Simulation summary

[DD-PBE0 + transition-state theory with r²SCAN prefactors] an O vacancy holding two H in amorphous In-Ga-Zn oxide (In:Ga:Zn = 2:1:2), mean over sites (remark: a learned potential made the glass; not checked against measurements; a larger cell would probably lower r2SCAN's barrier at some sites): log10 of the lowest-barrier hop's rate per second (charge 0, from two H on metals to one H on metal and a hydroxyl, at 100 °C) = -2.7, log10 of the lowest-barrier hop's rate per second (charge 0, from two H on metals to one H on metal and a hydroxyl, at 250 °C) = 1.8, log10 of the lowest-barrier hop's rate per second (charge 0, from two H on metals to one H on metal and a hydroxyl, at 400 °C) = 4.4
[r²SCAN] P42/nmc tetragonal ZrO2, Y on 6.25% of cation sites, compensating O vacancies on 1.56% of O sites, on a (001) polar-phase template at -2% epitaxial strain, in its own energetically favored orientation, one Zr30Y2O63 quasirandom configuration (remark: not checked against measurements): calculated band gap (counting any defect levels) = 4.48 eV
[a mean-field microkinetic model on optB88-vdW//rev-vdW-DF2 (worse than guessing on published processes)] thermal ALD of Ru on Ru(0001) from Ru(cod)(CO)3, then O2, then CH3OH, doses: 10 Pa for 2 s then 100 Pa for 10 s then 100 Pa for 10 s, with 5 s purges, cod: 1,5-cyclooctadiene (remark: this model missed its lab check; the model has no sink for the precursor's carbon, so any that stays limits growth; no sign that the precursor is stable): highest temperature of the ALD window (scanned from 50 to 400 °C) = 400 °C
[r²SCAN+rVV10 + harmonic transition-state theory on rescaled rev-vdW-DF2 geometries and vibrations] inward diffusion of N at the Al-terminated RuAl(100) surface, 1.4 N atoms/nm², from its most stable site on the surface to that up to 2.15 Å deep (remark: not checked against measurements): log10 of the rate constant in s⁻¹ (200 °C) = -20.4, log10 of the rate constant in s⁻¹ (300 °C) = -14.6, log10 of the rate constant in s⁻¹ (400 °C) = -10.5
[rev-vdW-DF2] Mo/α-MoO3(010) (single adatom, clean surface), adsorbed without reacting with the surface (remark: the same calculation in r2SCAN+rVV10 missed its lab check): binding energy against the free atom (positive if bound) = 5.43 eV
[scalar-relativistic LDA] free pair of neutral zirconium and cesium atoms, lowest state identified, atoms colliding head-on, vs. initial relative kinetic energy (remark: not checked against measurements): distance of closest approach (at 1 eV) = 2.246 Å, distance of closest approach (at 3 eV) = 2.092 Å, distance of closest approach (at 10 eV) = 1.852 Å, distance of closest approach (at 30 eV) = 1.584 Å, distance of closest approach (at 100 eV) = 1.265 Å, distance of closest approach (at 300 eV) = 0.975 Å
[DD-PBE0 on r²SCAN geometries] interstitial Sb atom in amorphous hydrogenated silicon nitride, a-SiN:H, containing 20 at.% H, total cell charge 0, mean over cells of the lowest-energy site (remark: not checked against measurements; the glass is a bond-switching model): solution energy (against a free Sb atom) = -0.50 eV
[r²SCAN-D4//ωB97X-D3(BJ)] gaseous ScCl, name: scandium monochloride (remark: not checked against measurements): anion vertical detachment energy = 1.03 eV